orthorhombic Ag1 Ga1 Se4 Sn1 in Imma was studied in PET-OMat-S (machine-learned potential), where its ΔEf equals -0.3 eV atom⁻¹.
hexagonal B6 Nb1 Sc2 in P6/mmm was studied in PET-OMAD-S (machine-learned potential), where its VRH shear modulus G equals 202.4 GPa, its aggregate Young's modulus Y (VRH) equals 455.1 GPa, its second-order elastic constant C11 equals 515.5 GPa, its second-order elastic constant C12 equals 34.51 GPa, its second-order elastic constant C13 equals 98.65 GPa and its second-order elastic constant C33 equals 336.8 GPa.